DFT results

Q: What does r2SCAN+rVV10 give for C₄H₄N₄O₂Zn (space group P2₁/c)?
A: The shear modulus is 10.2 GPa, the Young modulus is 26.0 GPa, the Poisson ratio is 0.27, the crystallographic density D_x is 2.32 g/cm^3, the bulk modulus is 17.0 GPa and the universal elastic anisotropy index is 1.4.

Q: What does r2SCAN meta-GGA give for Be₂Zr (space group P6/mmm)?
A: The volume is 13.7 Å³ per atom.